Calculated properties

| compound | symmetry | system | theory | theoretical band gap E_g [eV] | experiment |
|---|---|---|---|---|---|
| Hf2ZrTiO8 | P-42m | -0.75% biaxial strain in the (001) plane | HSE06 hybrid DFT | 5.2 | - |
| Hf₂CSe₂ | #139 | at the lattice parameters of Hf₂CS₂ | r²SCAN+D3(BJ) | 0.0 | - |
| CsPbF3 | R3c | - | HSE06@PBE | 4.4 | - |
| intermetallic ScCd | #221 | at the lattice parameters of ScAg | r2SCAN meta-GGA | 0.0 | - |
| Bi₂FeAlO₆ (bismuth iron aluminum oxide) | #12 | - | HSE06 hybrid DFT | 0.0 | - |
| CaZn₃O₄ (calcium zinc oxide) | #38 | -1% (010) biaxial strain | r2SCAN meta-GGA | 1.7 | - |
| Cd2ZnTe3 | P3m1 | - | GW (G0W0@PBE) | 1.4 | - |
| TaTi2SnSe8 | P2/m | at 2 GPa | r²SCAN+D3(BJ) | 0.0 | - |
| Cr5P4I4 | P3m1 | - | HSE06 hybrid DFT | 0.0 | - |
| GaAl4Sb5 | Imm2 | +2% uniaxial strain along [010] | r²SCAN+rVV10 | 1.1 | Al0.8Ga0.2Sb (alloy, F-43m): band gap 1.49 eV (300 K, cast ingot, p-type 8.6e17 to 2.8e18 cm-3, optical) |
| Ta₂O₅ (tantalum oxide) | #65 | - | HSE06@PBE | 4.0 | Ta2O5 (phase not stated): band gap 3.9 eV |
| YSi₂NbO₈ | #82 | - | mBJ | 3.4 | - |